Crystal; Space group; System; Functional; Result
ordered NiGe0.25Si0.75; P21, #4; -4.5% biaxial strain in the (001) plane; DFT-PBE; "electronic density of states near the Fermi level (within about 0.4 eV) 0.270 states/eV per atom; strain energy per atom 20.51 meV/atom; half-trace of the in-plane stress tensor (compression negative) -5.919 GPa"
TaNbW2S4Se4; P-6m2, #187; -0.8% biaxial strain in the (0001) plane; optB88-vdW; electronic density of states near the Fermi level (within about 0.4 eV) 0.404 states/eV per atom
HfW3Mo2N6; C2/m; at 2 GPa; DFT-PBE; electronic density of states near the Fermi level (within about 0.4 eV) 0.375 states/eV per atom
Nb5MoC3O3; P3m1; on the lattice of Nb5MoC3N3; LAK; electronic density of states near the Fermi level (within about 0.4 eV) 0.412 states/eV per atom